First-principles data

1. Mg<sub>2</sub>CdS<sub>2</sub>Se (Cmc2<sub>1</sub>, #36): PBEsol frequency of the lowest Γ-point optical mode (negative values denote imaginary frequencies) 49.53 cm-1
2. Y<sub>2</sub>ZrRh<sub>3</sub> (P-3m1, #164): PBEsol frequency of the lowest Γ-point optical mode (negative values denote imaginary frequencies) 79.93 cm-1
3. MgLaRhSi<sub>2</sub> (I-4m2, #119): PBEsol frequency of the lowest Γ-point optical mode (negative values denote imaginary frequencies) 126.5 cm-1
4. Pd<sub>6</sub>BBi<sub>2</sub> (Fm-3m, #225): PET-OMAD-S (machine-learned potential) frequency of the lowest Γ-point optical mode (negative values denote imaginary frequencies) 49.10 cm-1
5. Rb<sub>2</sub>SrSnTe<sub>4</sub> (I-42m, #121): PBEsol frequency of the lowest Γ-point optical mode (negative values denote imaginary frequencies) 43.96 cm-1
6. Cs<sub>2</sub>GeBr<sub>6</sub> (Fm-3m, #225): PET-OMAD-S+D3(BJ) (machine-learned potential) frequency of the lowest Γ-point optical mode (negative values denote imaginary frequencies) 50.08 cm-1
7. Bi<sub>3</sub>Sb<sub>2</sub>Te<sub>2</sub> (C2/m, #12): PET-MAD-S 1.6 (machine-learned potential) frequency of the lowest Γ-point optical mode (negative values denote imaginary frequencies) 26.17 cm-1
8. RbIrPoO6 (P312): PBEsol frequency of the lowest Γ-point optical mode (negative values denote imaginary frequencies) 67.78 cm-1
9. TaZn<sub>3</sub> (P6<sub>3</sub>/mmc, #194): PET-MAD-S 1.6 (machine-learned potential) frequency of the lowest Γ-point optical mode (negative values denote imaginary frequencies) 51.16 cm-1
10. InAu2Sb (P4/mmm): PBEsol frequency of the lowest Γ-point optical mode (negative values denote imaginary frequencies) 24.64 cm-1
11. Ti2NbMoC4 (R-3m): PET-OMAD-S (machine-learned potential) frequency of the lowest Γ-point optical mode (negative values denote imaginary frequencies) 113.3 cm-1
12. AgIBr<sub>2</sub> (C2/m, #12): PBEsol frequency of the lowest Γ-point optical mode (negative values denote imaginary frequencies) 38.00 cm-1
13. Pt2GeSn (Pmmn): PBEsol frequency of the lowest Γ-point optical mode (negative values denote imaginary frequencies) 33.90 cm-1
14. Ni<sub>3</sub>B (Cmcm, #63): PBEsol frequency of the lowest Γ-point optical mode (negative values denote imaginary frequencies) 123.8 cm-1
15. Ti<sub>2</sub>NbSn (Ama2, #40): PET-OMat-S (machine-learned potential) frequency of the lowest Γ-point optical mode (negative values denote imaginary frequencies) 83.76 cm-1
16. ordered MgSe<sub>0.5</sub>Te<sub>0.5</sub> (R-3m, #166): PBEsol frequency of the lowest Γ-point optical mode (negative values denote imaginary frequencies) 79.03 cm-1